Q: What does r2SCAN give for Al at the coincidence interface of Rh(111) with O-terminated α-quartz SiO2(0001) (most stable site, one solute atom per 0.81 nm², matched at 13:4 surface cells, rotated by 13.9°, SiO2 strained by -1.5% and -1.5%) (remark: an idealized interface, with no sites tried inside the SiO2; a lower, rearranged form isn't counted)?
A: The distance from the Al solute to the nearest O atom is 1.75 Å, the Bader charge on the Al solute atom is 2.54 e and the Voronoi polyhedral volume of the Al solute atom is 9.7 Å³.